First-principles data

At the r²SCAN+rVV10 level, MgO(111) after fluorination, with 13.1 bridging F/nm², plus 1.1 HF/nm² adsorbed (periodic surface cell, 0.92 nm² in area) (remark: from a provisional projection) shows a mean H-F ICOHP (added H bonded to 1 F) of -9.52 eV and a mean H-F bond order ICOBI (added H bonded to 1 F) of 0.69.